tetragonal Ta4N5(001)/cubic cobalt monosilicide (100) junction | r2SCAN+rVV10 | work of interfacial separation 2.90 J m⁻² | minimum distance across the interface d_min 1.88 angstrom | ΔΦ (film relative to the substrate) -1.69 eV
cubic SiC2N4(111)/trigonal hafnium disulfide (0001) junction | r2SCAN+rVV10 | work of interfacial separation 0.672 J m⁻² | minimum distance across the interface d_min 2.05 angstrom | dipole potential step across the interface -0.716 eV
Pnnm OsSb2(110) on Fd-3m Ge(110) | r2SCAN+rVV10 | work of interfacial separation 1.56 J m⁻² | minimum distance across the interface d_min 2.59 angstrom | dipole potential step across the interface -0.327 eV
bilayer with platinum diselenide on top of gallium selenide | r2SCAN+rVV10 with HSE06 band edges | conduction band offset of the top layer with respect to the bottom layer -0.695 eV
orthorhombic molybdenum trioxide (100)/rhombohedral Ag3AsSe3(11-20) junction | r2SCAN+rVV10 | work of interfacial separation 0.288 J m⁻² | minimum distance across the interface d_min 2.33 angstrom | dipole potential step across the interface 1.23 eV
monoclinic Zn3Mo2O9(001) with an orthorhombic bismuth oxysulfide (021) overlayer | r2SCAN+rVV10 with HSE06 band edges | valence band offset of the film with respect to the substrate 1.40 eV | conduction band offset of the film with respect to the substrate -1.67 eV
orthorhombic Rb2P3(001)/tetragonal tin dioxide (110) junction | r2SCAN+rVV10 | work of interfacial separation 0.749 J m⁻² | minimum distance across the interface d_min 2.73 angstrom | dipole potential step across the interface -4.38 eV
cobalt aluminide (110) on lithium chloride (110) | r2SCAN+rVV10 | equilibrium interfacial distance d0 2.45 angstrom
cubic gallium phosphide (111)B/trigonal magnesium bromide (0001) junction | r2SCAN+rVV10 | work of interfacial separation 0.227 J m⁻² | minimum distance across the interface d_min 2.74 angstrom | dipole potential step across the interface 0.913 eV
P-4m2 AlInP2(100) [zincblende (110)] on I-42d AgGaTe2(101) | r2SCAN+rVV10 with HSE06 band edges | valence band offset of the film with respect to the substrate -0.629 eV | conduction band offset of the film with respect to the substrate 0.499 eV
cubic potassium bromide (100) with a 4H silicon carbide (11-20) overlayer | r2SCAN+rVV10 with HSE06 band edges | valence band offset of the film with respect to the substrate 1.56 eV | conduction band offset of the film with respect to the substrate -0.810 eV
Cmcm YGe(001) on P-3m1 CaCd2Sb2(0001) | r2SCAN+rVV10 | minimum distance across the interface d_min 2.64 angstrom | dipole potential step across the interface -0.758 eV